Computed values

formula	symmetry	case	theory	density of states within about 0.2 eV of the Fermi energy [states/eV per atom]	direction-averaged Drude plasma frequency [eV]	bare in-plane plasma frequency ωp,ab [eV]	Drude plasma frequency for light polarized along c [eV]	ρ × λ (directional average) [10⁻¹⁶ Ω m²]	resistivity–mean free path product in the basal plane [10⁻¹⁶ Ω m²]
RuAg	P3m1	on the lattice of RuIr	r²SCAN	0.921	5.769	6.485	3.970	7.162	5.655